First-principles data

Calculations on Si-Ge bond oxidation by H2O2 + NH3 in water (SiGe, cluster model Si(GeH3)3-GeH3) (multi-step oxidation pathway, 3 extra explicit waters, 1 mol L⁻¹ pre-associated etchant) with ωB97M-V/SMD//B3LYP-D4 (remark: this method missed its lab check) yield an electronic energy of the pre-reaction complex with respect to the separated reactants of -33.7 kJ mol⁻¹, an electronic energy of TS1 (Si–O bond formation) relative to the isolated reactants of 0.7 kJ mol⁻¹, an electronic energy of the adduct intermediate relative to the separated reactants of -8.2 kJ mol⁻¹, a TS2 electronic energy relative to the reactant asymptote, concerted Ge-O formation with Si-Ge and O-O cleavage of 40.1 kJ mol⁻¹ and a product complex (PC) electronic energy relative to infinitely separated reactants of -436.3 kJ mol⁻¹.
With ωB97M-V/SMD//B3LYP-D4, we obtain for the H2SO4-assisted Si(OH)3-NH2 + H2O reaction (aqueous Si–N cleavage, silicon nitride cluster model) (3 additional explicit water molecules, 1 M preassociated etchant, associative pathway) (remark: this method missed its lab check) an electronic energy of the pre-reaction complex with respect to the separated reactants of -88.0 kJ mol⁻¹.
With ωB97M-V/SMD//B3LYP-D4, we obtain for the reaction of SiH2F-SiH3 with H2O2/HCl in water (Si-Si bond oxidation, silicon cluster model) (3 extra waters included explicitly, relative to the preassociated etchant at 1 M, single-step oxidation path) (remark: this method missed its lab check) an electronic energy of the pre-reaction complex with respect to the separated reactants of -30.5 kJ mol⁻¹, an electronic energy of the transition state relative to the separated reactants (3 Si-O bonds form, Si-Si breaks, O-O breaks and 2 H transfers) of 40.1 kJ/mol and a product complex (PC) electronic energy relative to infinitely separated reactants of -578.6 kJ mol⁻¹.
Calculations on Zr(OH)3–OZr(OH)3 + H3O⁺(aq) (Zr–O acid hydrolysis, ZrO2 cluster model) (hydrolysis reaction, 3 additional explicit waters, etchant concentration 1 mol/L) with ωB97M-V/SMD//B3LYP-D4 (remark: this method missed its lab check; includes the metal's uptake of water; the metal may hold too few waters; forms with a further bridge, which can be much lower, were left out) yield an electronic energy of the pre-reaction complex with respect to the separated reactants of -184.0 kJ mol⁻¹ and an electronic energy change from isolated reactants to the transition state for zirconium–oxygen bond cleavage of -131.2 kJ mol⁻¹.
With ωB97M-V/SMD//B3LYP-D4, we obtain for Si–C bond cleavage by aqueous HF2⁻ in the low-k organosilicate cluster model Si(OH)3-CH3 (2 additional explicit water molecules, 1 M etchant, associative mechanism) (remark: this method missed its lab check) an electronic energy of the pre-reaction complex with respect to the separated reactants of -51.1 kJ mol⁻¹, an electronic energy of TS1 (Si–F bond formation) relative to the isolated reactants of 1.2 kJ mol⁻¹, an electronic energy of the adduct intermediate relative to the separated reactants of -20.9 kJ mol⁻¹, an E_elec(TS2, Si–C breaking and H transfer) − E_elec(separated reactants) of 94.4 kJ mol⁻¹ and a product complex (PC) electronic energy relative to infinitely separated reactants of -138.5 kJ mol⁻¹.
Calculations on the oxidation of the Ge–Ge bond in the germanium cluster model Ge(OH)F2–GeH3 by peracetic acid in aqueous solution (with 3 extra water molecules treated explicitly, 1 mol L⁻¹ etchant, oxidation via a multistep mechanism) with ωB97M-V/SMD//B3LYP-D4 (remark: this method missed its lab check) yield an electronic energy of the pre-reaction complex with respect to the separated reactants of -35.7 kJ mol⁻¹, an electronic energy of the first intermediate relative to the separated reactants (with the bond broken and nothing in its place) of -26.2 kJ/mol, an electronic energy of TS2 (H transfer) relative to the separated reactants of -21.6 kJ mol⁻¹, an electronic energy of the second intermediate relative to the separated reactants (with the bond broken and nothing in its place) of -27.1 kJ/mol, an electronic energy of the third transition state relative to the separated reactants (Ge-O forms, O-O breaks and 2 H transfers) of 38.3 kJ/mol and a product complex (PC) electronic energy relative to infinitely separated reactants of -412.8 kJ mol⁻¹.
Calculations on the aqueous oxidation of the Ge-Si bond of Ge(SiH3)2(OH)-SiH3 (a cluster model of SiGe) by H2O2 with F⁻ (3 further explicit waters, etchant at 1 mol/L, its parts already together, multistep oxidation) with ωB97M-V/SMD//B3LYP-D4 (remark: this method missed its lab check) yield an electronic energy of the pre-reaction complex with respect to the separated reactants of -44.6 kJ mol⁻¹, an electronic energy of TS1 (Si–F bond formation) relative to the isolated reactants of -4.2 kJ mol⁻¹, an electronic energy of the first intermediate relative to the separated reactants (with the bond whole) of -43.8 kJ/mol, an electronic energy of the second intermediate relative to the separated reactants (with the bond broken and nothing in its place) of -36.2 kJ/mol, an electronic energy of the third intermediate relative to the separated reactants (with the bond broken and nothing in its place) of -58.6 kJ/mol and an electronic energy of TS4 (Si–F bond cleavage) relative to the separated reactants of -9.8 kJ mol⁻¹.
With ωB97M-V/SMD//B3LYP-D4, we obtain for Si–Si bond rupture in aqueous medium with F⁻ as the etching species (silicon represented by the cluster Si(SiH3)(OH)2–SiH3) (1 M etchant, no further explicit water, associative path) (remark: this method missed its lab check; with so few waters the separated reactants lie too high, so the etchant seems too reactive) an electronic energy of the pre-reaction complex with respect to the separated reactants of -58.6 kJ mol⁻¹, an electronic energy of TS1 (Si–F bond formation) relative to the isolated reactants of -55.5 kJ mol⁻¹, a first-intermediate (adduct) electronic energy relative to the free reactants of -85.2 kJ mol⁻¹, an electronic energy of the second transition state (Si–Si bond breaking) with respect to the isolated reactants of -72.9 kJ mol⁻¹, a ΔEel(separated reactants → IM2, bond broken and new group on the central atom) of -74.7 kJ mol⁻¹ and an electronic energy of TS3 (H transfer) relative to the separated reactants of -63.2 kJ mol⁻¹.
Calculations on the bond-cleaving attack of HF, accompanied by HCl, on the Si–N bond of the Si3N4 cluster model Si(NHSiH3)(NH2)2-NH2 in water (3 additional explicit water molecules, 1 M preassociated etchant, associative pathway) with ωB97M-V/SMD//B3LYP-D4 (remark: this method missed its lab check) yield an electronic energy of the pre-reaction complex with respect to the separated reactants of -111.5 kJ mol⁻¹, an electronic energy of TS1 (Si–O bond formation) relative to the isolated reactants of -102.1 kJ mol⁻¹, a first-intermediate (adduct) electronic energy relative to the free reactants of -137.4 kJ mol⁻¹, a relative electronic energy of the second intermediate (adduct, separated reactants set to zero) of -142.2 kJ mol⁻¹, a ΔE(TS2, 2 H transfers) relative to separated reactants of -138.7 kJ mol⁻¹ and a third-intermediate (adduct) electronic energy relative to the reactants at infinite separation of -171.5 kJ mol⁻¹.
With ωB97M-V/SMD//B3LYP-D4, we obtain for the aqueous cleavage of the W-O bond of WO2(OH)-OWO2OH (a cluster model of WO3) by F⁻ (4 further explicit waters, etchant at 1 mol/L, a path on which the metal first binds the new group) (remark: this method missed its lab check; includes the metal's uptake of water; the metal may hold too few waters; forms with a further bridge, which can be much lower, were left out) an electronic energy of the pre-reaction complex with respect to the separated reactants of -154.1 kJ mol⁻¹, an electronic energy of the first transition state (W–F bond formation with hydrogen transfer) with respect to the isolated reactants of -128.6 kJ mol⁻¹, an electronic energy of the 1st intermediate (target bond intact, non-water ligand added to the metal) minus the sum of the electronic energies of the isolated reactants of -183.1 kJ mol⁻¹, an electronic energy of TS2 (H transfer) relative to the separated reactants of -124.0 kJ mol⁻¹, an electronic energy of the second reaction intermediate referenced to the free reactants (before bond cleavage, metal bearing a new non-water ligand) of -160.5 kJ mol⁻¹ and an electronic energy of the tungsten–oxygen bond cleavage transition state (TS3) referenced to the infinitely separated reactants of -139.3 kJ mol⁻¹.
Calculations on the aqueous cleavage of the Ge-Ge bond of Ge(GeH3)(OH)2-GeH3 (a cluster model of germanium) by OH⁻ (4 further explicit waters, etchant at 1 mol/L, associative path) with ωB97M-V/SMD//B3LYP-D4 (remark: this method missed its lab check) yield an electronic energy of the pre-reaction complex with respect to the separated reactants of -58.1 kJ mol⁻¹, an electronic energy of the first transition state (Ge–O bond formation with hydrogen transfer) with respect to the isolated reactants of -25.8 kJ mol⁻¹, a first-intermediate (adduct) electronic energy relative to the free reactants of -47.4 kJ mol⁻¹, an electronic energy of the second transition state (Ge–Ge bond breaking) with respect to the isolated reactants of -15.0 kJ mol⁻¹, a ΔEel(separated reactants → IM2, bond broken and new group on the central atom) of -26.2 kJ mol⁻¹ and an electronic energy of TS3 (H transfer) relative to the separated reactants of 10.8 kJ mol⁻¹.
Calculations on the aqueous oxidation of the Si-H bond of Si(SiH3)(OH)2-H (a cluster model of silicon) by H2O2 with HCl (multi-step oxidation pathway, 3 extra explicit waters, 1 mol L⁻¹ pre-associated etchant) with ωB97M-V/SMD//B3LYP-D4 (remark: this method missed its lab check) yield an electronic energy of the pre-reaction complex with respect to the separated reactants of -45.4 kJ mol⁻¹, a relative electronic energy of TS1 (Si–O formation and 2 H transfers, separated reactants taken as zero) of 8.6 kJ mol⁻¹, an electronic energy of the adduct intermediate relative to the separated reactants of -16.3 kJ mol⁻¹, an electronic energy of the second transition state relative to the separated reactants (H-O forms, Si-H breaks, O-O breaks and 2 H transfers) of 54.9 kJ/mol and a product complex (PC) electronic energy relative to infinitely separated reactants of -509.2 kJ mol⁻¹.